First-principles data

GaCl3 adsorbed on a free monolayer of MoS2, coverage 0.72 per nm², intact | r²SCAN+rVV10 | net Bader charge of the adsorbate -0.09 e | change in vacuum level on adsorption 0.63 eV
O adatom on the Ir(111) surface with an initial CH areal density of 3.9 nm⁻², cell cross-section 1.03 nm^2 | rev-vdW-DF2 | net Bader charge of the adsorbate -0.76 e | ΔΦ_ads 0.08 eV | highest adsorbate normal-mode frequency (harmonic approximation) 500 cm-1
CF₂ adsorbate on Si(111) with a complete Si–CH₃ termination layer, 0.87 intact molecules per nm² | r²SCAN+rVV10 (remark: at best metastable, as a reacted form is lower in r2SCAN+rVV10) | net Bader charge of the adsorbate -0.02 e | change in vacuum level on adsorption -0.02 eV
atomic O adsorbed on Al/Ni-terminated NiAl(110) precovered with 4.3 CO per nm², cell cross-section 0.94 nm^2 | rev-vdW-DF2 | net Bader charge of the adsorbate -1.53 e | ΔΦ_ads 0.07 eV | highest adsorbate normal-mode frequency (harmonic approximation) 514 cm-1